Calculated properties

amorphous In-Ga-O with In:Ga = 1:2, Ga atom (bonded to 4 O; 2.35 Å from the defect) at an O vacancy holding two H (charge +2; as one H on metal and a hydroxyl; the missing O was bonded to 2 In and 1 Ga; nearest metals Ga at 1.9 Å, In at 2.3 Å, In at 2.4 Å, In at 3.4 Å and Ga at 3.5 Å) / DFT (r2SCAN) (remark: not checked against measurements; a learned potential made the glass; includes a lasting rearrangement of the glass; without the cell's charged background, about 0.2 eV higher per unit of positive charge; with the core hole its sign may differ) / Ga 1s binding energy shift in the initial-state approximation, relative to the Ga mean in the pristine film 0.14 eV / Ga 1s binding energy shift in the initial-state approximation, relative to the same atom without the defect 0.24 eV
alpha-aluminum oxide, complex formed by a fluorine-for-oxygen substitution and a zirconium-for-aluminum substitution, charge -1, spin 1/2, about C1 symmetry, nucleus: Zr with 5 O at 2.06 to 2.37 Å and 1 F at 2.11 Å, part of the defect and with the most spin / PBEsol on HSE06 geometries / spin density integrated over the atom's Voronoi cell 0.543 electrons